Within DD-PBE0, F on O's site in amorphous InGaZnO4 of low density (5.53 g/cm³) (at an O site originally bonded to Ga at 1.90 Å, Zn at 2.02 Å, In at 2.11 Å, Zn at 2.12 Å) (remark: a learned potential made the glass; not checked against measurements; one site in one model) is found to have a reaction energy of filling the O vacancy (negative if favourable) (from ½F2, charge 0 when empty and +1 when filled, Fermi level at the conduction band minimum) of -3.85 eV and a reaction energy of filling the O vacancy (negative if favourable) (from ½F2, charge +2 when empty and +1 when filled, Fermi level at the conduction band minimum) of -4.59 eV.